First-principles data

[detailed balance with unit sticking on r²SCAN+rVV10//rev-vdW-DF2] BH2Cl adsorbed on Ni(111) (remark: the same calculation in rev-vdW-DF2 missed its lab check on binding energies): log10 of the desorption rate constant in s⁻¹ at 200 °C = -6.7, log10 of the desorption rate constant in s⁻¹ at 300 °C = -2.6, log10 of the desorption rate constant in s⁻¹ at 400 °C = 0.3